Task: estimate the r2SCAN result for Cs<sub>2</sub>ORb<sub>2</sub> (Pbam).
Answer: principal component of the electric field gradient at the oxygen nucleus -2.46 10²¹ V/m², η<sub>Q</sub>(O) 0.04 and ¹⁷O quadrupolar coupling constant 1.53 MHz

Task: estimate the r2SCAN result for Cs<sub>6</sub>HgO<sub>2</sub> (P-31m).
Answer: principal component of the electric field gradient at the oxygen nucleus -0.41 10²¹ V/m², η<sub>Q</sub>(O) 0.00 and ¹⁷O quadrupolar coupling constant 0.256 MHz